Formula & System & Functional & Remark & E$_B$(Ta 4f7/2) − E$_B$(substrate Ta 4f7/2) [eV] & Initial-state part of BE(Ta 4f7/2) − BE(substrate Ta 4f7/2) [eV] & Final-state (screening) contribution to the Ta 4f7/2 binding energy shift from the substrate line [eV] \\
\hline
uncovered, distorted (100) face of TaN in its cubic phase & surface Ta atom (bonded to H and 5 N; 0.5 Å below the adsorbate-free surface's top heavy atom) beside reacted H2S (split into SH (on Ta) and H (on Ta)), coverage 0.65 × 10¹⁴ cm⁻² & r2SCAN ΔSCF on r2SCAN+rVV10 geometries & its lab check passed, but had no case like this; the thin slab distorts; the surface is metastable, as it has a lower form; the slab is probably too thin, so it may be 0.4 eV off; other products may be lower & -0.15 & -0.32 & 0.17 \\